Calculated properties

With r²SCAN, we obtain for Ca2MgAu2Al3 (space group Cm) a unscreened plasma energy of free electrons of 4.39 eV, a least unscreened plasma energy over polarisations of 3.97 eV, a lowest plasmon of 12.54 eV, a sunlight absorbed by an opaque piece of 40 %, a daylight through a 10 nm film of 23 % and a width of hyperbolic range of 0.00 eV.